* Nb4BaO6 in Cmmm, C on the O site (CO) (4-fold site), 1 in 18: r2SCAN+D3(BJ) DOS within ~0.4 eV of EF 0.282 states/eV per atom
* Al5InN5As in P3m1, neutral N vacancy (VN) (site 2 of 5), 36-atom cell: DFT (LDA) DOS within ~0.4 eV of EF 0.213 states/eV per atom
* Ta2Fe3Ni in R-3m, W substituting for Ta, 1 in 8: hybrid DFT (HSE06) DOS within ~0.4 eV of EF 0.437 states/eV per atom, spin polarisation near the Fermi level 27.41 %, total magnetic moment per cell 46.66 μ_B, largest local spin magnetic moment μ_spin 3.379 μ_B
* NbZr3HfN5 in I4mm: DFT (r2SCAN) DOS within ~0.4 eV of EF 0.344 states/eV per atom
* Sn5Ge7 in P2, In on the Ge site (InGe) (site 4 of 4), 1 in 14: hybrid DFT (HSE06) DOS within ~0.4 eV of EF 0.123 states/eV per atom
* Al3Rh2 in P-3m1: r2SCAN+SOC DOS within ~0.4 eV of EF 0.477 states/eV per atom
* Ti2NbC3 in P-3m1, neutral C vacancy (VC) (next to 3 Nb and 3 Ti), 24-atom cell: DFT (r2SCAN) DOS within ~0.4 eV of EF 0.265 states/eV per atom
* Al2In3N3As2 in Cm, neutral Al vacancy (VAl) (3-fold site), 30-atom cell: hybrid DFT (HSE06) (remark: doubtful: a missing or small moment may come from starting with too little spin, or none) DOS within ~0.4 eV of EF 0.228 states/eV per atom
* GaAgLa4 in P4/mcc, Ba on the La site (BaLa), 1 in 16: DFT (r2SCAN) DOS within ~0.4 eV of EF 1.170 states/eV per atom
* discandium carbide in P-3m1, O on the C site (OC), 1 in 9: hybrid DFT (HSE06) DOS within ~0.4 eV of EF 0.596 states/eV per atom
* Sn4Pd3IrCa2 in P-4m2, Pb on the Sn site (PbSn) (site 1 of 3), 1 in 16: hybrid DFT (HSE06) DOS within ~0.4 eV of EF 0.368 states/eV per atom
* In2Pd4CaSr in P-6m2: DFT-PBEsol DOS within ~0.4 eV of EF 0.461 states/eV per atom
* Zn2AgPd8 in Immm: hybrid DFT (HSE06) DOS within ~0.4 eV of EF 0.574 states/eV per atom
* Ti3Ta3Si4 in C2, neutral Ti-on-Ta antisite (6-fold site), 30-atom cell: HSEsol DOS within ~0.4 eV of EF 0.289 states/eV per atom
* CuPS in Pnma: r2SCAN+SOC DOS within ~0.4 eV of EF 0.077 states/eV per atom
* InZnAgTi in P4mm: DFT (r2SCAN) DOS within ~0.4 eV of EF 0.543 states/eV per atom
* hexagonal zirconium monoxide in P-62m, Ga on the Zr site (GaZr) (6-fold site), 1 in 18: DFT (r2SCAN) DOS within ~0.4 eV of EF 0.180 states/eV per atom
* ScGeTe3, sheet: DFT (r2SCAN) DOS within ~0.4 eV of EF 0.389 states/eV per atom
* ZrNi2Si2 in I4/mmm, Zn substituting for Ni, 1 in 10: hybrid DFT (HSE06) DOS within ~0.4 eV of EF 0.340 states/eV per atom
* Mo2LaSi2C in P4/mmm, Al on the Si site (AlSi), 1 in 8: DFT (LDA) DOS within ~0.4 eV of EF 0.526 states/eV per atom
* Ni4Ir4ZrHf3 in Cm: hybrid DFT (HSE06) DOS within ~0.4 eV of EF 0.523 states/eV per atom, energy of mixing ΔE_mix (reference states: HfIrNi and ZrIrNi, both in space group Cmcm) 0.161 meV per atom
* MoBa2O4 in I4/mmm, neutral O vacancy (VO) (next to 2 Mo), 35-atom cell: TM DOS within ~0.4 eV of EF 0.490 states/eV per atom
* MoW2TaSi8 in C2/m: DFT-PBEsol DOS within ~0.4 eV of EF 0.213 states/eV per atom
* WLuBa2O6 in Fm-3m, Sr on the Lu site (SrLu), 1 in 4: r2SCAN+SOC DOS within ~0.4 eV of EF 0.290 states/eV per atom